formula	system	theory	remark	reaction enthalpy at 298 K [eV]
Rh(s) formation from RhF6(g) and 3 HCOOH(g) with 3 CO2(g) and 6 HF(g) as by-products	-	CCSD(T) with measured sublimation enthalpies	-	-11.13
reaction Ni(tmeda)Cl2(g) + BH3(g) → Ni(s) + BHCl2(g) + 2 C2H2(g) + 2 HCN(g) + 6 H2(g)	tmeda: tetramethylethylenediamine	ωB97M-V with measured sublimation enthalpies	this method missed its lab check	7.70